Computed values

Formula & Symmetry & Method & ρ [g/cm^3] & Average nearest-neighbor distance [Å] & a-axis lattice constant [Å] & Average distance from Ba to its 12 nearest neighbors [Å] & Average distance from Sr to its 12 nearest neighbors [Å] \\
\hline
BaSrWAlO$_{6}$ & F$\bar{4}$3m, No. 216 & r2SCAN & 7.338 & 2.108 & 7.837 & 2.771 & 2.771 \\